Computed values

## a-HfO<sub>2</sub> with a surface OH coverage of 6.7 per nm², reaction O-H* + Hf(NMe2)4 → O-Hf(NMe2)3* + HNMe2 (Hf(NMe2)4 = tetrakis(dimethylamido)hafnium) at a full inhibitor layer of imidazole (bound by imidazole + OH* → C3H3N2* + H2O; 3.3 per nm²), 10 Pa gas pressure, 1.19 nm² cell
transition-state theory on ωB97M-V//r²SCAN+rVV10 results
remark: not checked against measurements; one patch of a glass that a learned potential made; with estimated vibrations
log10 of the reverse rate constant in s⁻¹ at 250 °C: 9.9
log10 of the probability of reaction per gas-surface collision at 250 °C: 0.0

## clean W(110) surface, reaction [C4H9S]* + AlCl3 → Cl* + [C4H9S]AlCl2* at a full inhibitor layer of butanethiol (bound by BuSH → C4H9S* + ½ H2; 6.1 per nm²), less one molecule per cell,, 10 Pa gas pressure, 1.48 nm² cell
transition-state theory on optB88-vdW//r²SCAN+rVV10 results
remark: not checked against measurements; from a constrained structure, not a true saddle; other bonds change too; the reference layer relaxed to a lower form; the top may be a constrained point on the way into the layer; with estimated vibrations
log10 of the reverse rate constant in s⁻¹ at 250 °C: 0.2

## clean Cu(111) surface, reaction Ru(tmm)(CO)3 → Ru(tmm)(CO)2* + CO* (Ru(tmm)(CO)3 = tricarbonyl(trimethylenemethane)ruthenium) at a full inhibitor layer of acetylacetone (enol) (bound by Hacac → C5H7O2* + ½ H2; 2.7 per nm²), less one molecule per cell,, 10 Pa gas pressure, 1.48 nm² cell
transition-state theory on rev-vdW-DF2//r²SCAN+rVV10 results
remark: not checked against measurements; an unconfirmed saddle; the inhibitors move aside, over an unknown barrier; with estimated vibrations
log10 of the reverse rate constant in s⁻¹ at 250 °C: 3.2
log10(r<sub>fwd</sub> / s⁻¹) per site at 250 °C, reverse reaction neglected: -1.6

## bare TiN(100) slab, reaction [C8H17O3P]H* + MoCl5 → [C8H17O3P]MoCl4* + HCl at a full inhibitor layer of octylphosphonic acid (bound by OctPO3H2 → PC8H18O3* + ½ H2; 5.0 per nm²), less one molecule per cell,, 10 Pa gas pressure, 1.78 nm² cell
transition-state theory on r²SCAN+rVV10 results
remark: not checked against measurements; an unconfirmed saddle; each molecule is taken to wait as the bound ion; with estimated vibrations
log10 of the reverse rate constant in s⁻¹ at 400 °C: 7.8
log10 of the probability of reaction per gas-surface collision at 400 °C: -2.8